Crystal & Space group & Method & Remark & Formation enthalpy [eV per atom] \\
\hline
BGa5P6 & Pmm2 & WC & doubtful: it includes the strain energy of another functional's geometry & -0.30 \\
AgMg6Pt & I4/mmm & HSE06 & - & -0.33 \\
K2Pd3Se4 & Fmmm & SevenNet-l3i5 (machine-learned potential) & - & -0.71 \\
As2HfRu2Zr & P-4m2 & LDA & doubtful: it includes the strain energy of another functional's geometry & -0.54 \\
Pb5Se4Te & C2/m & LDA & - & -0.48 \\
TaIrPtNi & I-4m2 & BEEF-vdW & - & -0.55 \\
NbNi2 & Immm & PBEsol & - & -0.26 \\
Ag2Br4Zn & I-4 & optB88-vdW & - & -0.83 \\
BrCClN2Sr2 & Cm & PBEsol & - & -1.58 \\
Hg3MgO4 & P-43m & SCAN & doubtful: it includes the strain energy of another functional's geometry & -0.87 \\
HfMo2CN2 & I4mm & PBEsol & - & -0.70 \\
AlAs2GaIn2PSb & Pm & PET-OMat-S (machine-learned potential) & - & -0.23 \\